Simulation summary

1. a free-standing (101) film of 6 cation layers cut from tetragonal (P42/nmc) ZrO2, indexed on a 3.6 × 3.6 × 5.2 Å cell, bare, doped with 2 Sm for Zr and 1 O vacancy per 45 Å² cell, dopants in the outermost cation layer: r2SCAN+rVV10 (remark: not checked against measurements; the k-mesh can miss a band edge; 4f levels left out) vacuum level on the side nearer the dopants minus the valence band edge energy 6.50 eV, IP (far surface) 7.09 eV, electron affinity (EA) at the face closest to the dopants 2.28 eV, electron affinity of the far surface 2.87 eV, calculated bandgap (counting any surface states) 4.2 eV
2. freestanding Hf0.5Zr0.5O2 membrane with (001) faces and 6 cation layers, derived from the antipolar orthorhombic Pbca polymorph, indexed on a 10.0 × 5.2 × 5.1 Å cell, Hf and Zr in alternate planes, bare, doped with 1 Ti for Hf per 53 Å² cell, dopants in the second cation layer: one-shot HSE06 on r2SCAN+rVV10 orbitals and geometries (remark: not checked against measurements; includes a lasting rearrangement of the host; the k-mesh can miss a band edge) vacuum level on the side nearer the dopants minus the valence band edge energy 8.12 eV, IP (far surface) 7.35 eV, electron affinity (EA) at the face closest to the dopants 3.49 eV, electron affinity of the far surface 2.72 eV, calculated bandgap (counting any surface states) 4.6 eV
3. unsupported 10-cation-layer slab model of the rutile (P42/mnm) TiO2 (001) surface, 2×2 supercell of 84 Å², on each face 4 O sites each replaced by 2 F: r2SCAN+rVV10 (remark: the same calculation in HSE06 missed its lab check; the k-mesh can miss a band edge) ionisation energy from the bulk band edge (mean of both faces) 8.64 eV
4. a free-standing (100) film of 6 cation layers cut from antipolar orthorhombic (Pbca) Hf0.5Zr0.5O2, indexed on a 10.0 × 5.2 × 5.1 Å cell, Hf and Zr in alternate planes, with 2 × (O added as a peroxide) on each face per 27 Å² cell: one-shot HSE06 on r2SCAN+rVV10 orbitals and geometries (remark: not checked against measurements; the k-mesh can miss a band edge) ionization energy averaged over both surfaces 8.79 eV, EA (average of both surfaces) 4.38 eV, calculated bandgap (counting any surface states) 4.4 eV
5. a free-standing (100) film of 6 cation layers cut from β (C2/m) Ga2O3, indexed on a 12.2 × 3.0 × 5.8 Å cell, 2×1 cell, bare, doped with 1 In for Ga per 35 Å² cell, dopants in the middle layers: one-shot HSE06 on r2SCAN+rVV10 orbitals and geometries (remark: not checked against measurements; the k-mesh can miss a band edge) ionization potential (IP) at the face with the higher vacuum level 8.19 eV, IP (surface with the lower vacuum level) 8.04 eV, electron affinity of the surface with the higher vacuum level 4.26 eV, electron affinity of the surface with the lower vacuum level 4.12 eV, calculated bandgap (counting any surface states) 3.9 eV
6. unsupported (101) thin film of I41/amd anatase TiO2 with a thickness of 6 metal-atom layers, 2×1 supercell, non-passivated, 2 Gd_Ti and 1 V_O in each 39 Å² cell, dopants placed in the interior (middle) layers: r2SCAN+rVV10 (remark: not checked against measurements; the k-mesh can miss a band edge; 4f levels left out) ionization potential (IP) at the face with the higher vacuum level 7.71 eV, IP (surface with the lower vacuum level) 7.44 eV, electron affinity of the surface with the higher vacuum level 4.94 eV, electron affinity of the surface with the lower vacuum level 4.68 eV, calculated bandgap (counting any surface states) 2.8 eV
7. a free-standing (-201) film of 6 cation layers cut from θ (C2/m) Al2O3, indexed on a 11.8 × 2.9 × 5.6 Å cell, 2×1 cell, with 4 H2O taken up on each face per 41 Å² cell: r2SCAN+rVV10 (remark: the same calculation in HSE06 missed its lab check; some molecules are loosely bound and turn easily; sensitive to the arrangement of H; the k-mesh can miss a band edge) ionisation energy from the bulk band edge (mean of both faces) 6.96 eV
8. a free-standing (101) film of 6 cation layers cut from tetragonal (P42/nmc) Hf0.5Zr0.5O2, indexed on a 3.6 × 3.6 × 5.2 Å cell, Hf and Zr in alternate planes, with 2 H2O taken up on each face, doped with 2 Y for Hf and 1 O vacancy per 45 Å² cell, dopants in the outermost cation layer at the face with the higher vacuum level before doping: r2SCAN+rVV10 (remark: not checked against measurements; sensitive to the arrangement of H; the k-mesh can miss a band edge) surface ionization energy, face with the higher undoped-film vacuum level 5.57 eV, IE at the face with the lower vacuum level in the undoped film 6.90 eV, EA, face with the higher undoped vacuum level 0.93 eV, electron affinity of the surface that had the lower vacuum level before doping 2.26 eV, calculated bandgap (counting any surface states) 4.6 eV
9. vacuum-separated ZrO2 (001) slab containing 4 cation planes and constructed from the tetragonal structure (space group P42/nmc), indexed with a = 3.6 Å, b = 3.6 Å, c = 5.2 Å, coverage of 2 H2O per 26 Å² on each surface: HSE06 on r2SCAN+rVV10 geometries (remark: not checked against measurements; it may have no barrier to the lower form; sensitive to the arrangement of H; only metastable; the k-mesh can miss a band edge) ionization energy averaged over both surfaces 5.99 eV, EA (average of both surfaces) 0.64 eV
10. unsupported 6-cation-layer slab model of the rutile (P42/mnm) GeO2 (100) surface, 2×2 surface unit cell, area 51 Å², HF adsorbed on both sides, 3 on each: one-shot HSE06 on r2SCAN+rVV10 orbitals and geometries (remark: not checked against measurements; sensitive to the arrangement of H; the k-mesh can miss a band edge) ionization potential (IP) at the face with the higher vacuum level 9.43 eV, IP (surface with the lower vacuum level) 8.90 eV, electron affinity of the surface with the higher vacuum level 5.35 eV, electron affinity of the surface with the lower vacuum level 4.82 eV, calculated bandgap (counting any surface states) 4.1 eV
11. a free-standing (100) film of 6 cation layers cut from polar orthorhombic (Pca21) HfO2, polar axis c, with 1 × (3 O replaced by 2 N) on each face per 25 Å² cell: HSE06 on r2SCAN+rVV10 geometries (remark: not checked against measurements; the k-mesh can miss a band edge) ionization energy averaged over both surfaces 7.62 eV, EA (average of both surfaces) 3.14 eV
12. unsupported (110) nanosheet of 2 cation layers taken from the Pbcn polymorph of SnO2 (isostructural with α-PbO2), clean slab, indexed to a 4.7 × 5.7 × 5.2 Å bulk cell: HSE06 on r2SCAN+rVV10 geometries (remark: not checked against measurements; the k-mesh can miss a band edge) ionization energy averaged over both surfaces 8.41 eV, EA (average of both surfaces) 5.37 eV, calculated bandgap (counting any surface states) 3.0 eV